formula	symmetry	functional	shear modulus of elasticity [GPa]	elastic modulus [GPa]
Pb2MnO4	#135	r2SCAN	18	50
La4YAu2Bi	#140	r²SCAN+rVV10	25	64